{"formula": "Mg3CdZn3O7", "sg": "Cm", "case": "neutral Zn vacancy (site 3 of 3), 28-atom cell", "xc": "DFT (r2SCAN)", "total spin magnetic moment of the cell [μB]": 2, "maximum site-projected spin moment [μB]": 0.536}
{"formula": "O2I", "sg": "P21/c, #14", "case": "neutral I vacancy (V_I) (4-fold site), periodic cell with 24 atoms", "xc": "r2SCAN+D3(BJ)", "total spin magnetic moment of the cell [μB]": 1, "maximum site-projected spin moment [μB]": 0.256}
{"formula": "Cs2ZrCl6", "sg": "Fm-3m", "case": "neutral Zr interstitial, 36-atom cell", "xc": "hybrid DFT (HSE06)", "total spin magnetic moment of the cell [μB]": 2, "maximum site-projected spin moment [μB]": 1.106}
{"formula": "wurtzite zinc sulfide", "case": "Sb-for-Zn substitution (Sb_Zn), 5.56% Sb doping", "xc": "DFT-PBEsol", "total spin magnetic moment of the cell [μB]": 0.996, "maximum site-projected spin moment [μB]": 0.233}
{"formula": "Ga2Se2Te", "sg": "I41md", "case": "Ti substituting for Ga, 1 in 16", "xc": "DFT-PBEsol", "total spin magnetic moment of the cell [μB]": 1, "maximum site-projected spin moment [μB]": 0.715}
{"formula": "lithium monophosphide (LiP)", "sg": "P21/c, #14", "case": "Te-for-P substitution (Te_P) (4-fold site), 1 of 32 replaced", "xc": "DFT (r2SCAN)", "total spin magnetic moment of the cell [μB]": 1, "maximum site-projected spin moment [μB]": 0.235}
{"formula": "PdSe6Br2", "sg": "P-1, #2", "case": "Te-for-Br substitution (Te_Br), 1 of 6 replaced", "xc": "rVV10", "total spin magnetic moment of the cell [μB]": 0.911, "maximum site-projected spin moment [μB]": 0.209}
{"formula": "M-yttrium niobate", "case": "In-for-Nb substitution (In_Nb), 1 of 4 replaced", "xc": "optPBE-vdW", "total spin magnetic moment of the cell [μB]": 2, "maximum site-projected spin moment [μB]": 0.414}